DFT results

## (110)-oriented Nb$_{5}$Ti surface (Cmmm)
DFT (r2SCAN) results
surface energy γ: 2.24 J m-2

## (001)-oriented TlCl$_{2}$ surface (I4$_{1}$/a)
DFT (r2SCAN) results
surface energy γ: 0.10 J m-2

## Mn2Pd4InSb (R-3m), (0001) surface
DFT (r2SCAN) results
surface energy γ: 1.10 J m-2

## (100)-oriented PtCoSc$_{4}$ surface (I422)
DFT (r2SCAN) results
surface energy γ: 1.45 J m-2

## (0001)-oriented V$_{3}$Ta$_{2}$Si surface (P6$_{3}$/mmc)
DFT (r2SCAN) results
surface energy γ: 2.91 J m-2

## (10-12)-oriented SnCu$_{2}$BaS$_{4}$ surface (P3$_{1}$21)
r2SCAN+rVV10 results
surface energy γ: 0.69 J m-2

## (10-10)-oriented Zn$_{5}$Dy surface (P6/mmm)
DFT (r2SCAN) results
surface energy γ: 1.35 J m-2

## In3Te (R-3m), (10-17) surface
r2SCAN+rVV10 results
surface energy γ: 0.49 J m-2

## (0001)-oriented Ca$_{2}$BaP$_{2}$ surface (P-3m1)
r2SCAN+rVV10 results
surface energy γ: 0.68 J m-2

## (11-1)-oriented WK$_{2}$O$_{4}$ surface (C2/m)
DFT (r2SCAN) results
surface energy γ: 0.28 J m-2

## (02-21)-oriented langasite-type Zn$_{3}$La$_{3}$Ge$_{2}$SbO$_{14}$ surface
DFT (r2SCAN) results
remark: may be polar
surface energy γ: 1.07 J m-2

## Sn2MoO6 (P42/mnm), (211) surface
DFT (r2SCAN) results
surface energy γ: 0.83 J m-2